DFT results

GGA-PBE predicts that a (11-20)-oriented AlIn2P3 surface [P3m1] (8.1 Å film) (remark: doubtful: it includes the strain energy of another functional's geometry) has a surface energy of 0.6 J/m². r²SCAN gives a (10-10)-oriented Al2B3GaN3P3 surface [P31m] (4.8 Å film) (remark: doubtful: it includes the strain energy of another functional's geometry) a surface energy of 1.5 J/m². PET-MAD-S 1.6 (machine-learned potential) predicts that a (001)-oriented body-centered cubic Nb surface (21.5 Å film) has a surface energy of 2.5 J/m². In the lab, Nb (Im-3m) shows a mean surface energy of 2.1 J/m² (high temperature, printed temperature unit doubtful). WC predicts that the (100) surface of InBi [P4/nmm] (14.9 Å film) (remark: doubtful: it includes the strain energy of another functional's geometry) has a surface energy of 0.5 J/m². GGA-PBE gives a (001)-oriented NbO4Y surface [P2/c] (10.5 Å film) (remark: doubtful: it includes the strain energy of another functional's geometry) a surface energy of 0.7 J/m². r²SCAN predicts that a (100)-oriented GaZr2 surface [I4/mcm] (9.9 Å film) (remark: doubtful: it includes the strain energy of another functional's geometry) has a surface energy of 2.2 J/m². GGA-PBEsol gives a (010)-oriented CN2Nb3 surface [Immm] (4.4 Å film) (remark: doubtful: it includes the strain energy of another functional's geometry) a surface energy of 1.5 J/m². GGA-PBE gives a (11-20)-oriented ordered CaZnS1.5Se0.5 surface [P3m1] (6.3 Å film) a surface energy of 0.3 J/m². GGA-PBEsol gives the (100) surface of orthorhombic PtSi [Pnma] (11.1 Å film) a surface energy of 1.8 J/m². r²SCAN predicts that a (100)-oriented PSnSr surface [P4/nmm] (10.8 Å film) (remark: doubtful: it includes the strain energy of another functional's geometry) has a surface energy of 0.7 J/m². PET-MAD-S 1.6 (machine-learned potential) gives the (010) surface of monoclinic HfO2 [P21/c] (5.2 Å film) a surface energy of 2.8 J/m². SevenNet-0 (machine-learned potential) gives a (11-20)-oriented Au2IrPt surface [P-6m2] (5.5 Å film) a surface energy of 1.5 J/m². MEAM (force field) gives a (11-20)-oriented FeMnNi surface [P3m1] (3.6 Å film) a surface energy of 1.9 J/m². PET-OMat-S (machine-learned potential) gives the (010) surface of ZrTiSi4 [Pmmn] (5.4 Å film) a surface energy of 1.6 J/m². GGA-PBE predicts that the (100) surface of Pd2Ni3 [C2/m] (3.7 Å film) has a surface energy of 1.8 J/m². r²SCAN predicts that the (11-20) surface of Pb3C2Ge [P3m1] (3.9 Å film) has a surface energy of 0.3 J/m². r²SCAN gives a (010)-oriented ordered Ga0.5Al0.5P surface [Pmc21] (13.3 Å film) a surface energy of 0.9 J/m². PET-OMat-S (machine-learned potential) gives a (11-20)-oriented CuInNi surface [P3m1] (4.3 Å film) a surface energy of 1.0 J/m². GGA-PBE gives a (110)-oriented β-Co surface (7.3 Å film) (remark: doubtful) a surface energy of 2.9 J/m². As measured, Co (Fm-3m) has a mean surface energy of 1.95 J/m² (solid-vapour, near melting point). GGA-PBE gives a (11-20)-oriented PbSSnTe surface [R3m] (8.8 Å film) a surface energy of 0.2 J/m². GGA-PBEsol gives the (100) surface of NaCuSe [P4/nmm] (6.0 Å film) a surface energy of 0.4 J/m². SevenNet-0 (machine-learned potential) gives a (10-10)-oriented CN2Ti3 surface [P-3m1] (10.5 Å film) a surface energy of 2.7 J/m². PET-MAD-S 1.6 (machine-learned potential) predicts that a (100)-oriented anti-rutile NTi2 surface (12.4 Å film) has a surface energy of 3.0 J/m². MACE-MPA-0 (machine-learned potential) gives a (010)-oriented Ge3PbSi2 surface [Imm2] (12.2 Å film) a surface energy of 0.8 J/m².